{"compound": "AgP₁₀", "space_group": "P1̄, no. 2", "method": "r2SCAN+rVV10", "theoretical minimum direct band gap [eV]": 1.23}
{"compound": "Pb₂CrO₄(TeO₃)", "space_group": "P2₁/c, no. 14", "method": "r²SCAN", "theoretical minimum direct band gap [eV]": 2.42, "theoretical band gap with SOC [eV]": 2.39}